rhombohedral CdSeSn4Te4 (space group R3m), in the Sn4GeSeTe4 lattice by r2SCAN+rVV10 → calculated bandgap 0.00 eV
orthorhombic Ni5Ta (space group Cmmm) by rev-vdW-DF2 → calculated bandgap 0.00 eV
hexagonal CuGeSr (space group P63/mmc), +1.6% biaxial (11-20) strain at constant perpendicular cell length by DFT-r2SCAN → calculated bandgap 0.00 eV
tetragonal Al4As2PSb (space group P-42m), under uniaxial strain of +2.4% in the [110] direction, other dimensions fixed by DSH → calculated bandgap 1.25 eV